{"formula": "antipolar orthorhombic (Pbca) ZrO₂ doped with 6.25 cat.% Lu, charge-compensated by oxygen vacancies on 1.56% of the O sites", "case": "on a (001) polar-phase template at 0% epitaxial strain, in its own energetically favored orientation, one Zr₃₀Lu₂O₆₃ quasirandom configuration", "xc": "r²SCAN+rVV10", "mean Bader charge of Lu [e]": 2.20, "mean Bader charge of Zr [e]": 2.69, "mean Bader charge of O [e]": -1.35}